GGA-PBEsol run on Ca2Co3Ag (space group R-3m) finished: D(E) averaged from about 0.2 eV below to about 0.2 eV above EF = 0.790 states/eV per atom, spin polarization near EF = -50.10 %, highest spin moment of any atom = 1.344 Bohr magnetons, uniaxial magnetocrystalline anisotropy constant Ku (positive for easy axis) = 0.626 MJ/m³, mL (most magnetic element) = 0.086 Bohr magnetons
HSE06 hybrid DFT run on ZrW2S4Se2 (space group #164) finished: D(E) averaged from about 0.2 eV below to about 0.2 eV above EF = 0.181 states/eV per atom
WC run on Sc-Au-In compound ScAuIn5 (space group #123) finished: D(E) averaged from about 0.2 eV below to about 0.2 eV above EF = 0.437 states/eV per atom
r2SCAN meta-GGA run on VPt2Ge (vanadium platinum germanide) (space group #139) (remark: not the ground state) finished: D(E) averaged from about 0.2 eV below to about 0.2 eV above EF = 0.574 states/eV per atom, mean Fermi velocity ⟨vF⟩ = 4.320 10⁵ m/s, spin polarization near EF = 7.27 %, highest spin moment of any atom = 1.441 Bohr magnetons